## gas-phase reaction Hf(CH3)2Cp2 + B(OH)(OSiH3)2 → Hf(OB(OSiH3)2)(CH3)Cp2 + CH4, second reactant: a molecular model of boron's hydroxyl; surface modeled: silica
ωB97X-D3(BJ) results
reacting Hf-C bond length in reactant 1: 2.25 Å
Mayer bond order (MBO) of the reactive Hf–C bond in the first reactant: 1.07
Hirshfeld charge of Hf in the first reactant: 0.53 e
d(H–O) of the reacting bond in the second reactant: 0.96 Å
Mayer bond order (MBO) of the reactive H–O bond in the second reactant: 0.91

## transition state of the gas-phase reaction Hf(MeCp)2(CH3)2 + HOSiH2OSiH2OH → Hf(OSiH2OSiH2OH)(MeCp)(CH3)2 + MeCpH, singlet path, step 1 of 2; path: direct proton transfer from the second OH; second reactant: a molecular model of a pair of neighbouring silanols; surface modeled: silica; MeCpH: 1-methylcyclopentadiene
ωB97X-D3(BJ) results
interatomic distance R(Hf-C) for the bond cleaved during the reaction: 2.72 Å
Hf-C MBO (bond broken on reaction): 0.75
H-O distance (shorter bond that the reaction breaks): 0.97 Å
H-O Mayer bond order (shorter bond that the reaction breaks): 0.86
H-O distance (longer bond that the reaction breaks): 1.30 Å
H-O Mayer bond order (longer bond that the reaction breaks): 0.30

## gaseous HfMeCl, name: chloro(methyl)hafnium
ωB97X-D3(BJ) results
Hf–C interatomic distance: 2.160 Å
Hf–Cl interatomic distance: 2.331 Å
C–Hf–Cl angle: 133 deg

## the transition state of the gas-phase reaction Hf(CH3O)3Cp + Si(OH)(NH2)3 → Hf(OSi(NH2)3)(CH3O)3 + CpH, singlet path; second reactant: a molecular model of a silanol on nitride; surface modeled: silicon nitride
ωB97X-D3(BJ) results
remark: another of the model's groups binds in the highest saddle, which may lie too low
breaking Hf–C bond length: 2.70 Å
order of the breaking hafnium-carbon bond from Mayer analysis: 0.50
breaking H–O bond length: 1.27 Å
order of the breaking hydrogen-oxygen bond from Mayer analysis: 0.35
forming Hf–O bond length: 2.17 Å
Mayer bond order between the bond-forming Hf and O atoms: 0.56

## the gas-phase reaction Hf(CH3O)3Cp + cyclo[OSiH2OSiH2] → Hf(OSiH2OSiH2(cyclo[CHCHCHCHCH]))(CH3O)3, second reactant: a molecular model of a siloxane ring of two Si; surface modeled: silica
ωB97X-D3(BJ) results
r(Hf···C) in the product (cleaved bond): 3.61 Å
Mayer bond order of the broken Hf-C bond in the product: 0.10
newly formed Hf–O bond distance in the product: 1.98 Å
MBO of the newly formed Hf–O bond in the product: 0.87
newly formed Si–C bond distance in the product: 1.90 Å
MBO of the newly formed Si–C bond in the product: 0.91

## gas-phase reaction Hf(CH3)2Cp2 + cyclo[NHSiH2NHSiH2] → Hf(NHSiH2NHSiH2(cyclo[CHCHCHCHCH]))(CH3)2Cp, second reactant: a molecular model of a silazane ring of two Si; surface modeled: silicon nitride
ωB97X-D3(BJ) results
remark: the new group bends back onto the metal, which a surface may not allow
r(Hf···C) in the product (cleaved bond): 5.44 Å
Mayer bond order of the broken Hf-C bond in the product: 0.00
newly formed Hf–N bond distance in the product: 2.11 Å
MBO of the newly formed Hf–N bond in the product: 0.91
newly formed Si–C bond distance in the product: 1.90 Å
MBO of the newly formed Si–C bond in the product: 0.92

## reactant complex of the gas-phase reaction Hf(CH3O)3Cp + Si(NH2)4 → Hf(CH3O)3(NH2) + Si(NH2)3(cyclo[CHCHCHCHCH]), singlet; second reactant: a molecular model of an amino group; surface modeled: silicon nitride
ωB97X-D3(BJ) results
interatomic distance R(Hf-C) for the bond cleaved during the reaction: 2.54 Å
Hf-C MBO (bond broken on reaction): 1.59
interatomic distance R(Si-N) for the bond cleaved during the reaction: 1.77 Å
Si-N MBO (bond broken on reaction): 1.02
Hf–N distance (bond formed in the reaction): 2.41 Å
MBO(Hf–N) for the bond formed during the reaction: 0.36

## the product complex of the gas-phase reaction Hf(CH3)2Cp2 + Si(NH2)4 → Hf(NHSi(NH2)3)(CH3)2Cp + CpH, singlet; second reactant: a molecular model of an amino group; surface modeled: silicon nitride
ωB97X-D3(BJ) results
interatomic distance R(Hf-C) for the bond cleaved during the reaction: 4.26 Å
Hf-C MBO (bond broken on reaction): 0.00
interatomic distance R(H-N) for the bond cleaved during the reaction: 2.95 Å
H-N MBO (bond broken on reaction): 0.00
Hf–N distance (bond formed in the reaction): 2.09 Å
MBO(Hf–N) for the bond formed during the reaction: 0.94